Computed values

Compound & Symmetry & System & Method & Result & experiment \\
\hline
tetragonal CaGe$_{2}$Ni$_{2}$(001) & I4/mmm & without spin polarization & r2SCAN & work function Φ 2.39 eV & - \\
orthorhombic NTi$_{4}$ & Cmmm & single ruthenium impurity atom & r2SCAN & enthalpy of solution of Ru 0.16 eV; dissolution energy of ruthenium at saturation 1.90 eV; Ru impurity relaxation volume Ω$_{rel}$ -5.2 Å^3 & - \\
orthorhombic B$_{4}$Mo$_{3}$Ti$_{3}$(011) & Amm2 & - & r2SCAN & surface formation energy 3.33 J m⁻² & - \\
orthorhombic N$_{2}$SiZn & - & - & HSE06 & calculated min. direct gap 5.16 eV & - \\
PbSb2O6-type SrSb2O6 & P-31m & ion: Cu, by: interstitial, directions: 1 & r2SCAN (on a learned potential's structures, which DFT didn't relax again where its forces were small, with any size correction from that potential's own relaxations) & interstitial Cu migration barrier along the lowest-energy path 0.463 eV & - \\
triclinic BaCa$_{7}$Nb$_{8}$O$_{32}$ & P1 & - & G0W0 with spin-orbit coupling & calculated bandgap energy 5.21 eV & - \\
MgZnS2 & P-4m2 & - & r2SCAN+rVV10 & ρ 3.06 g/cc; energy above the lowest-energy combination of other phases 44 meV per atom; atomisation energy per atom 3.70 eV per atom & - \\
La2AlTe & Cmcm & - & r2SCAN+rVV10 & ρ 5.60 g/cc; energy above the lowest-energy combination of other phases 36 meV per atom; atomisation energy per atom 4.80 eV per atom; Fermi-level density of states 0.54 per eV per atom & - \\
chalcopyrite P$_{2}$SnZn & I-42d & zinc vacancy & r2SCAN, against HSE06's band edges & donor ionisation energy (E$_{C}$ − E$_{D}$) 1.09 eV; acceptor ionization energy ΔE$_{A}$ from the valence band edge 0.58 eV; ionisation energy of the defect's deepest level with respect to the closer band edge 0.58 eV & - \\
monoclinic Cu$_{16}$O$_{32}$RhY$_{7}$ & C2 & - & r2SCAN+U & magnetization M 0.14 μ_B/atom & - \\
triclinic Bi$_{17}$CoO$_{36}$Y$_{6}$ & P1 & - & HSE06 & calculated bandgap energy 2.45 eV & - \\
SmAgO2 & R-3m & - & HSE06 & volume per atom 17.8 Å³/atom & - \\
cubic Cd$_{8}$SeTe$_{7}$ & F-43m & cobalt in an interstitial position & the study of a defect (r2SCAN+rVV10, against HSE06's band edges) & E$_{form}$ (mid-gap Fermi level, growth conditions favoring the defect) 1.69 eV; interstitial E$_{f}$ at E$_{F}$ = E$_{g}$/2 (elemental chemical potential) 1.69 eV & - \\
hexagonal GaGe$_{17}$N$_{18}$Zr$_{36}$ & P-6m2 & - & r2SCAN & shear modulus G 83 GPa; elastic modulus (E) 214 GPa & - \\
orthorhombic GeZr(110) & Pnma & - & r2SCAN+rVV10 & surface formation energy 1.72 J m⁻² & - \\
Au3AsS4 & I-42m & - & r2SCAN & magnetization M 0.00 μ_B/atom & - \\
reidite (O$_{4}$SiZr) & I4$_{1}$/a & - & r2SCAN & shear modulus G 115 GPa; elastic modulus (E) 298 GPa & O4SiZr (zircon, I41/amd): shear modulus = 108.92 GPa (single crystal, 298 K, Hill average from single-crystal elastic constants, ultrasonic pulse), Young's modulus = 195 GPa (ceramic, 298 K, monolithic, average of four samples, flexure load-deflection) \\
orthorhombic As$_{2}$Si & - & - & the single-layer tool (HSE06, on r2SCAN+D4's structure) & band gap E$_{g}$ of an isolated single layer at the HSE06 level 2.09 eV & - \\
orthorhombic BiCTi$_{3}$ & Cmcm & - & r2SCAN & ρ 7.49 g/cc; energy above the lowest-energy combination of other phases -9 meV per atom; atomisation energy per atom 5.38 eV per atom; Fermi-level density of states 0.57 per eV per atom & - \\
trirutile Cr$_{2}$O$_{6}$W & - & - & HSE06 & magnetization M 0.00 μ_B/atom & - \\
monoclinic NaO$_{8}$V$_{3}$ & P2$_{1}$/m & - & r2SCAN & calculated bandgap energy 1.90 eV & - \\
triclinic Mo$_{7}$OsSe$_{16}$ & P1 & without spin polarization & r2SCAN+rVV10 & volume per atom 20.7 Å³/atom & - \\
hexagonal Ho$_{3}$Rh$_{9}$Si$_{2}$Sn$_{3}$(21-31) & P-62m & - & RPBE & RPBE-calculated hydrogen adsorption energy ΔE_H* -0.64 eV; RPBE E$_{ad}$(CO) -1.831 eV; H adsorption energy minus CO adsorption energy (RPBE) 1.19 eV & - \\
triclinic BBaS$_{3}$ & P1 & - & r2SCAN+rVV10 & calculated min. direct gap 1.90 eV & - \\